crystal, symmetry, case, functional, result
Ta₂Rh₃, Fdd2, -, PET-OMat-S (machine-learned potential), modulus of rigidity (Hill average) 64.12 GPa; modulus of elasticity (Hill average) 176.1 GPa; isotropic Poisson ratio (VRH) 0.373; longitudinal sound velocity v_l (polycrystalline) 4.728 km/s; polycrystalline transverse sound velocity 2.128 km/s; θ_D^el 285.2 K
ordered W₀.₂₅Mo₀.₇₅STe, Pmm2, "neutral S vacancy (next to 3 Mo), 24-atom supercell", DD-PBE0, computed largest eigenvalue gap in the neighborhood of the Fermi level 0.337 eV; computed occupied-unoccupied gap 0.337 eV